DFT results

Cr on Mg's site in MgZn3O4 (space group Pmn21) was studied in HSE06 (remark: further charges may be stable), where its transition level above valence band (+2/+1) equals 1.63 eV and its transition level below conduction band (+2/+1) equals 1.57 eV. Within HSE06, S vacancy in Sb8Se3S9 (space group P-1) (site 2i at 0.48 0.81 0.21) (remark: further charges may be stable) is found to have a transition level above valence band (+2/0) of 1.06 eV and a transition level below conduction band (+2/0) of 0.62 eV. A selenium monovacancy in Cd4ZnSe5 (space group R3m, no. 160) (site 3a at 0 0 0.45) was studied in DD-RSH-CAM (remark: further charges may be stable), where its transition level above valence band (+2/0) equals 1.70 eV and its transition level below conduction band (+2/0) equals 0.38 eV. Chromium on the tin site in Mg2Sn2As3P (space group C2, no. 5) was studied in r²SCAN+rVV10 with HSE06 band edges, where its transition level above valence band (+1/0) equals 0.04 eV, its transition level below conduction band (+1/0) equals 1.45 eV, its transition level above valence band (0/-1) equals 1.04 eV and its transition level below conduction band (0/-1) equals 0.44 eV. Carbon on the oxygen site in Na2Te2O5 (space group C2/c, no. 15) (site 8f at 0.15 0.5 0.25) was studied in r²SCAN with HSE06 band edges (remark: further charges may be stable), where its transition level above valence band (0/-2) equals 2.66 eV and its transition level below conduction band (0/-2) equals 1.43 eV. O vacancy in Bi2O2Se (space group I4/mmm) was studied in r²SCAN with HSE06 band edges (remark: further charges may be stable), where its transition level above valence band (+2/+1) equals 1.09 eV, its transition level below conduction band (+2/+1) equals 0.00 eV, its transition level above valence band (+1/0) equals 1.09 eV and its transition level below conduction band (+1/0) equals 0.00 eV. Fluorine on the oxygen site in AlWO4 (space group C2/m, no. 12) (site 8j at 0.15 0.25 0.3) was studied in r²SCAN with HSE06 band edges (remark: further charges may be stable), where its transition level above valence band (+1/0) equals 1.59 eV and its transition level below conduction band (+1/0) equals 0.75 eV. Within HSE06, Zr on La's site in La6MoO12 (space group R-3) (remark: further charges may be stable) is found to have a transition level above valence band (+1/0) of 2.78 eV and a transition level below conduction band (+1/0) of 0.94 eV. Within r²SCAN+rVV10 with HSE06 band edges, arsenic on the selenium site in SiSe2 (space group P2_1/c, no. 14) (site 4e at 0.42 0.17 0.4) is found to have a transition level above valence band (+1/0) of 0.30 eV, a transition level above valence band (0/-1) of 1.54 eV and a transition level below conduction band (0/-1) of 1.54 eV. An aluminum–silicon defect pair (Al_{Hf}–Si_{Hf}) in ferroelectric orthorhombic HfO2 was studied in PBE0, where its transition level above valence band (0/-1) equals 1.37 eV and its transition level above valence band (-1/-3) equals 5.58 eV. A selenium monovacancy in Mg4TeSe2S (space group P-4m2, no. 115) was studied in DD-RSH-CAM, where its transition level above valence band (+2/0) equals 1.85 eV, its transition level below conduction band (+2/0) equals 1.79 eV, its transition level above valence band (0/-1) equals 3.45 eV and its transition level below conduction band (0/-1) equals 0.19 eV. Within HSE06, interstitial copper in orthorhombic YF3 (remark: further charges may be stable) is found to have a transition level above valence band (+3/+2) of 1.15 eV, a transition level below conduction band (+3/+2) of 9.10 eV, a transition level above valence band (+2/+1) of 4.46 eV, a transition level below conduction band (+2/+1) of 5.79 eV, a transition level above valence band (+1/-1) of 7.74 eV and a transition level below conduction band (+1/-1) of 2.51 eV. Within r2SCAN, Si on Ga's site next to a vacancy of Ga in CuAu-I ordered InGaAs2 (space group P-4m2) (an ordered alloy) (remark: Si_Ga–v_Ga(-2) can rearrange into a lower defect; Si_Ga–v_Ga can rearrange into a lower defect) is found to have a transition level above valence band (-1/-2) of 0.24 eV. Within r²SCAN+rVV10 with HSE06 band edges, a phosphorus monovacancy in Ba2P2Se6 (space group P2_1/c, no. 14) is found to have a transition level above valence band (+1/-1) of 1.72 eV and a transition level below conduction band (+1/-1) of 1.41 eV. Nitrogen on the germanium site in Al6Ge5 (space group R-3c, no. 167) (site 12c at 0 0 0.14) was studied in DD-RSH-CAM (remark: further charges may be stable), where its transition level above valence band (+1/0) equals 0.29 eV, its transition level below conduction band (+1/0) equals 0.33 eV, its transition level above valence band (0/-1) equals 0.38 eV, its transition level below conduction band (0/-1) equals 0.24 eV, its transition level above valence band (-1/-3) equals 0.58 eV and its transition level below conduction band (-1/-3) equals 0.03 eV. Within r²SCAN with HSE06 band edges, a terbium monovacancy in Tb2Ti2O5S2 (space group I4/mmm, no. 139) (remark: further charges may be stable; 4f levels left out) is found to have a transition level above valence band (+1/-3) of 0.85 eV and a transition level below conduction band (+1/-3) of 1.04 eV.